## ordered Si0.5Ge0.5 in Ama2, shear strain of +1.5% between the [001] and [010] directions
GFN1-xTB (tight binding) results
calculated Eg^dir: 0.271 eV

## tetragonal zirconium oxysulfide in P4/nmm
DFT-LDA results
calculated E_gap: 0.72 eV